formula  symmetry  case  theory  result
Au-Ag compound AuAg8  I4/mmm  (110) facet, 6.1 Å slab  PET-OMat-S (machine-learned potential)  surface energy per unit area 0.8 J/m²
titanium ruthenium phosphide TiRu3P2  Pmc2_1  (110) facet, 9.8 Å slab  DFT (PBEsol)  work function 4.2 eV